formula	symmetry	case	theory	remark	result
CuMgZnAlS$_4$	No. 82	-	r2SCAN	-	volume 19.7 Å^3/atom
Ge2SnTe2Ti	No. 99	+1.2% uniaxial deformation along [001]	PBEsol	without LO-TO splitting	highest Γ-point phonon frequency 212 cm⁻¹
CaBr$_2$	No. 166	at the lattice parameters of CaCl$_2$	M05	-	calculated band gap 6.35 eV
HfIr$_2$Zn	No. 123	-	HSE06	-	E$_f$ -0.85 eV per atom